Calculated properties

r2SCAN molecular dynamics run on SiC (P63mc), recoiling C atom, 4H polytype, on one of the polytype's inequivalent sites, bonded to 4 Si, 192-atom cell at 0 K, kicked about 3° off [000-1], 3° from pointing at a bonded neighbour, on a line that passes 0.1 Å from the Si atom 1.9 Å ahead finished: max. PKA displacement (E_PKA = 35.7 eV) = 1.59 angstrom, max. PKA displacement (E_PKA = 42.8 eV) = 1.66 angstrom, max. PKA displacement (E_PKA = 51.4 eV) = 1.75 angstrom, max. PKA displacement (E_PKA = 61.6 eV) = 1.87 angstrom, max. PKA displacement (E_PKA = 74 eV) = 3.01 angstrom, max. PKA displacement (E_PKA = 88.7 eV) = 3.49 angstrom
r2SCAN molecular dynamics run on InGaAs2, recoiling In atom, CuAu-ordered zinc blende structure, bonded to 4 As, 144-atom cell at 0 K, kicked along [-0.52 -0.3 1], 24° from pointing at a bonded neighbour, on a line that passes 1.1 Å from the As atom 2.4 Å ahead finished: max. PKA displacement (E_PKA = 17.2 eV) = 3.38 angstrom